Compound, Symmetry, System, Functional, Remark, ¹³C isotropic hyperfine parameter a_iso [MHz], ¹³C anisotropic hyperfine parameter b (A∥ = a + 2b) [MHz]
carbon, No. 227, "point defect Be_C, charge +1, spin 3/2, about Td symmetry, nucleus: C with 3 C at 1.51 Å and 1 Be at 1.70 Å, 1.7 Å from the atom with the most spin, mean of 4 alike", r2SCAN on HSE06 geometries, in a test radical the isotropic part was over 25% off the all-electron value, 17.2, 10.2
4H-silicon carbide, -, "Be_Si-Al_Si, 4H polytype, charge 0, spin 1/2, on the hexagonal site of Si and the quasi-cubic site of Si, about Cs symmetry, nucleus: C with 1 Be at 1.74 Å, 2 Si at 1.85 Å and 1 Al at 2.08 Å, 3.05 Å from the atom with the most spin", r2SCAN on HSE06 geometries, "the ground state is unsure; may be spin-contaminated; rough, as it's sensitive to the k-mesh; in a test radical the isotropic part was over 25% off the all-electron value", 15.0, -8.20